Simulation summary

Task: estimate the r²SCAN+U result for orthorhombic LiMnO₂.
Answer: nearest-neighbour Mn–O distance 1.90 Å and nearest-neighbour Li–O distance 2.04 Å

Q: What does r²SCAN give for La₂Mo₂O₉ in P1, triclinic (remark: signs depend on the cell's orientation)?
A: The e31 is -0.38 C m⁻², the e32 is 0.37 C m⁻², the e33 is 0.60 C m⁻², the e34 is 0.06 C m⁻², the e35 is -0.29 C m⁻² and the e36 is 0.21 C m⁻².

Q: What does r²SCAN+rVV10 give for Ba4GeP4 in P-43n (at 300 K)?
A: The phonon thermal conductivity (κph) is 2.4 W m-1 K-1, the isotope-pure lattice thermal conductivity (LTC) is 2.4 W m-1 K-1, the lattice thermal conductivity κL for 100 nm grains is 1.3 W m-1 K-1, the thermal diffusivity of the lattice is 1.9 mm²/s, the ρc_v is 1.26 MJ/(m³ K) and the specific-heat-weighted anharmonic phonon linewidth in percent of frequency is 2.5.

Q: What does r²SCAN+SOC give for free holes in CuPSe in Pnma, orthorhombic (remark: The undoped crystal's own electrons and holes change the coefficient by 10 μV/K or more up to 10²¹ per cm³ at 300 K, up to 10²¹ at 600 K and up to 10²¹ at 900 K, and the second set's often at heavier doping and lower temperature too. Those values, of which some even have their sign reversed, hang on the overlap, and on giving electrons and holes the same relaxation time. r2SCAN can close a real gap)?
A: The Seebeck coefficient S at T = 300 K and doping concentration 1e+18 cm⁻³ is -19 μV K⁻¹, the Seebeck coefficient S at T = 300 K and doping concentration 1e+19 cm⁻³ is -19 μV K⁻¹, the Seebeck coefficient S at T = 300 K and doping concentration 1e+20 cm⁻³ is -16 μV K⁻¹ and the Seebeck coefficient S at T = 300 K and doping concentration 1e+21 cm⁻³ is 23 μV K⁻¹.

Q: What does r²SCAN give for BaCu2GeS4 in P3121 (remark: without LO-TO splitting)?
A: The highest Γ-point phonon frequency is 389 cm-1.

Q: What does r²SCAN+U give for Ba₃Co₁₀O₁₇ in R3̄m, rhombohedral?
A: The ΔEf is -1.60 eV atom⁻¹.

Q: What does r²SCAN give for ScGeTaO₆ in P4₂nm, tetragonal?
A: The mean on-site force constant Φii of Sc is 253 N/m, the mean on-site force constant Φii of Ge is 372 N/m, the mean on-site force constant Φii of Ta is 491 N/m and the mean on-site force constant Φii of O is 240 N/m.

Q: What does HSE06+SOC give for n-type conduction in Ag₆TeO₆ in R3̄, rhombohedral?
A: The maximum PF/τ at 300 K is 2.9 ×10¹⁰ W/(m K² s), the maximum PF/τ at 600 K is 8.1 ×10¹⁰ W/(m K² s) and the maximum PF/τ at 900 K is 15 ×10¹⁰ W/(m K² s).

Task: estimate the r²SCAN result for BaSrSi in Pnma, orthorhombic (T = 600 K).
Answer: lattice thermal conductivity along the a axis 0.58 W m-1 K-1, b-direction phonon thermal conductivity kph 0.67 W m-1 K-1 and LTC along the c-axis 0.64 W m-1 K-1

Task: estimate the r²SCAN+U result for SrCoP2O7 in P21/c (at 600 K).
Answer: intragranular κ_lat along the a axis (grain size 100 nm) 1.4 W m-1 K-1, κL ∥ b (within one 100 nm grain) 1.5 W m-1 K-1 and lattice thermal conductivity along the c axis within a single 100 nm grain 1.3 W m-1 K-1

Q: What does r²SCAN give for BaCu₃InS₄ in Ama2, orthorhombic?
A: The ΔEf is -0.90 eV atom⁻¹.

Task: estimate the r²SCAN result for HoPtAl in Pnma, orthorhombic.
Answer: superconducting gap Δ neglecting 4f magnetic moments 0.016 meV, London penetration depth λL without 4f magnetic moments 63 nm, coherence length ξ neglecting 4f moments 4500 nm, Sommerfeld constant γ including the electron-phonon factor (1 + λ) 4.1 mJ/(K² mol of formula units), D(EF) including both spins 0.42 per eV per atom and Drude plasma frequency 3.7 eV